Task: estimate the rev-vdW-DF2 result for NbBr4 adsorbed on Si-terminated NbSi2(10-12) (remark: this method missed its lab check).
Answer: chemisorption or physisorption energy (negative if bound) -3.36 eV and formation energy w.r.t. Nb(s) + HBr(g) + H2(g) -5.94 eV

Q: What does LAK on r2SCAN geometries give for an O atom (bonded to 3 In and 1 Ga; 2.88 Å from the defect) at interstitial H (charge -1; as H on metal; nearest metals In at 1.8 Å, In at 1.9 Å, Ga at 2.8 Å, Ga at 3.2 Å and In at 3.5 Å) in amorphous In-Ga oxide (In:Ga = 3:1) (remark: such values missed their lab check; a learned potential made the glass; usually not the lowest form at this charge; the sign means little, as η is near 1)?
A: The C_Q(¹⁷O) is 2.24 MHz.

Q: What does HSE06 on r2SCAN geometries give for an O atom (bonded to 1 In, 1 Ga and 1 Zn; 3.55 Å from the defect) at an O vacancy (charge 0; the missing O was bonded to 2 In and 1 Ga; nearest metals Ga at 1.4 Å, In at 1.8 Å, In at 2.3 Å, Zn at 2.7 Å and Zn at 3.4 Å) in amorphous indium gallium zinc oxide with an atomic ratio of In:Ga:Zn = 4:2:3 (remark: such values missed their lab check; a learned potential made the glass)?
A: The C_Q(¹⁷O) is 6.10 MHz.

Task: estimate the HSE06 hybrid DFT result for B2 LuMg (Pm-3m, No. 221) (r2SCAN structure).
Answer: ballistic conductance per unit area across the (001) plane 0.623 ×10¹⁵ S/m², ballistic conductance per unit area across the (110) plane 0.676 ×10¹⁵ S/m² and ballistic conductance per unit area across the (111) plane 0.663 ×10¹⁵ S/m²